- AuAg3Sr4 [Pmm2]: r²SCAN states at Fermi level with spin-orbit coupling 0.60 per eV per atom